Computed values

Crystal	Space group	System	Functional	Remark	Result
bare TiN(100)	-	ordered monolayer of the phosphonic acid C6H7O3P (R-PO(OH)2 → RPO3H* + ½ H2, R = phenyl), 3.74 molecules per nm², 1 per cell	optB88-vdW on rev-vdW-DF2 geometries	this kind of calculation missed its lab check; such changes were mostly too negative; noisy by about 0.05 eV	change in work function after coating (Δφ) 0.20 eV
delta-Pd2Al3	-	(0001) top surface, current in that plane and perpendicular to [11-20], single crystal with fully diffuse surfaces	r²SCAN + a Boltzmann size-effect model	not checked against measurements; its bulk resistivity comes from a calculation that missed its lab check	295 K resistivity of a square nanowire, 5 nm × 5 nm cross-section 28.7 micro-ohm cm; 295 K resistivity of a square nanowire, 10 nm × 10 nm cross-section 17.2 micro-ohm cm; 295 K resistivity of a square nanowire, 20 nm × 20 nm cross-section 11.3 micro-ohm cm
amorphous multicomponent oxide with In, Ga and Zn cations in a mole ratio of 1:3:2	-	O atom (bonded to 1 In, 1 Ga and 1 Zn; 3.09 Å from the defect) at an O vacancy holding two H (charge +2; as one H on metal and a hydroxyl; the missing O was bonded to 2 In and 1 Ga; nearest metals Ga at 1.9 Å, In at 2.1 Å, In at 2.2 Å, Ga at 3.2 Å and Ga at 3.2 Å)	r2SCAN	not checked against measurements; a learned potential made the glass; without the cell's charged background, about 0.2 eV higher per unit of positive charge; with the core hole its sign may differ	initial-state contribution to the O 1s binding energy shift from the average over O atoms in the defect-free film -0.05 eV; initial-state O 1s core-level binding energy shift relative to the same atom in the defect-free structure 0.32 eV
bare, unpassivated (100) MgO	-	reacted HCOOH (split into CHO2 (on Mg) and H (on O)), coverage 0.71 per nm²	r²SCAN on r²SCAN+rVV10 geometries	other products may be lower	change in the vacuum energy level from the adsorbate-free to the adsorbate-covered surface 0.31 eV
SiO2 on (001) silicon (model 2)	-	Si atom (bonded to 4 Si at 2.33 to 2.44 Å; 1.3 Å from the defect's centre; 1.5 Å into the Si from the interface) at an O vacancy (charge 0; 0.9 Å into the Si from the interface) in a stack	HSE06 ΔSCF	atoms' shifts narrowly missed their lab check; one small model of the interface; the frozen core made Si's shifts 12% too large in test molecules	Si 2p CLS vs. the same atom with the defect absent -0.77 eV
α-quartz SiO2	-	C(O)–C(Si) pair, charge -1, spin 1/2, about C1 symmetry, nucleus: O with 1 C at 1.42 Å and 1 Si at 1.61 Å, 2.41 Å from the atom with the most spin	HSE06	this charge is never the stable one	¹⁷O A_iso -25.3 MHz; b(¹⁷O) in A∥ = a + 2b -2.76 MHz; ¹⁷O quadrupole coupling constant -9.97 MHz; EFG asymmetry parameter η 0.24; atomic spin population (Voronoi partitioning) 0.018 electrons; s contribution to the site's PAW-sphere spin magnetisation 0.003 electrons
the gas-phase dissociation Ge(CH2SiMe3)Cl3 → GeCl3 + CH2SiMe3	-	-	ωB97M-V//ωB97X-D3(BJ)	not checked against measurements	bond cleavage energy at 0 K 3.43 eV
layered hexagonal (held flat) Ga0.75Sc0.25N with compensating vacancies on 2.08% of the cation sites and compensating vacancies on 2.08% of the N sites	-	stress-free, one quasi-random Ga35Sc12N47 cell	HSE06 on r²SCAN+rVV10 geometries	not checked against measurements	energy referenced to the wurtzite polymorph 255.2 meV per formula unit
GaN(10-10) (clean surface)	-	etch step *NH + HF(g) → F (on 1 Ga) + *NH-H (HF splitting its H-F bond; once the site has reacted with 1 HF), 0.99 nm² cell	RPBE//r²SCAN+rVV10	not checked against measurements	binding energy of the reactant to the surface (negative if bound) -0.67 eV; reaction energy from separated reactants to product -0.95 eV
gaseous NI3	-	name: nitrogen triiodide	PBE0-D3(BJ)//ωB97X-D3(BJ)	-	vertical ionization potential 8.56 eV
aqueous Si–Ge hydrolysis (cluster: Si(GeH3)(OH)2-GeH3, model for: SiGe, reagent: H2O, assisting species: HF)	-	3 further explicit waters, etchant at 1 mol/L, direct path with no adduct	LC-ωPBE-D3(BJ)/SMD//B3LYP-D4	this method missed its lab check	Gibbs free energy of the reactant complex relative to the separated reactants at 25 °C 24.2 kJ/mol; TS1 Gibbs energy at 25 °C referenced to the separated reactants (silicon–oxygen bond formation, silicon–germanium bond cleavage and hydrogen transfer) 100.0 kJ/mol; ΔG(INT) relative to isolated reactants (bond cleaved, new group on central atom, T = 25 °C) 90.9 kJ/mol; G_rel of the product complex (25 °C, reference: infinitely separated reactants) -64.7 kJ/mol
gaseous CoCl2(OH2)	-	name: aquadichlorocobalt	binary-encounter-Bethe (BEB) theory on Hartree-Fock orbitals with an ωB97M-V threshold	not checked against measurements; Hartree-Fock's electronic state may differ from DFT's	total cross section for ionization by electron impact at 100 eV 11.5 Å²; total cross section for ionization by electron impact at 200 eV 9.37 Å²; total cross section for ionization by electron impact at 500 eV 5.74 Å²; total cross section for ionization by electron impact at 1000 eV 3.56 Å²
gas-phase dissociative electron attachment e⁻ + AlH(nBu) → AlH⁻ + nBu	-	-	ωB97M-V//ωB97X-D3(BJ)	not checked against measurements	minimum energy thermochemically required for the reaction at 0 K 1.59 eV
cubic Y2O3	Ia-3	W on Y's site, on the 8a site with 6 O neighbours at a mean 2.28 Å, in the growth that favours it most, with chemical potentials relative to the elements of 0 eV for W and -4.26 eV for Y	r²SCAN with HSE06 band edges	not checked against measurements	formation energy E_f of the defect with charge +3 for a Fermi level at the top of the valence band -7.77 eV; formation energy E_f of the defect with charge +2 for a Fermi level at the top of the valence band -5.04 eV; formation energy E_f of the defect with charge +1 for a Fermi level at the top of the valence band -1.50 eV; formation energy E_f of the defect with charge 0 for a Fermi level at the top of the valence band 2.54 eV; formation energy E_f of the defect with charge -1 for a Fermi level at the top of the valence band 7.97 eV; defect formation energy at mid-gap 0.62 eV
aqueous Si–Ge cleavage reaction between OH⁻ and Si(OSiH3)2(GeH3)-GeH3 (a molecular model of SiGe with a native oxide overlayer)	-	3 further explicit waters, etchant at 1 mol/L, associative path	ωB97M-V/SMD//B3LYP-D4	this method missed its lab check; ωB97M-V's barriers for Ge and SiGe are far above those from measured etch rates	contribution of the gas-phase electronic energy to Δ‡G at T = 25 °C -88.4 kJ/mol; continuum solvation contribution to the Gibbs energy of activation at 25 °C 59.1 kJ/mol; ZPE correction to the activation free energy at 25 °C 4.2 kJ/mol; thermal enthalpy part of the Gibbs energy barrier at 25 °C -3.5 kJ/mol; activation entropy term −TΔS‡ at 25 °C 64.9 kJ/mol
the reaction CH2NH* → CH2* + NH* on Si-terminated tetragonal MoSi2(112)	-	-	RPBE//rev-vdW-DF2	the surface itself rearranges	forward barrier Ea,fwd, referenced to the adsorbed reactant 1.41 eV; energy of the activated complex relative to the reactant in the gas phase 0.30 eV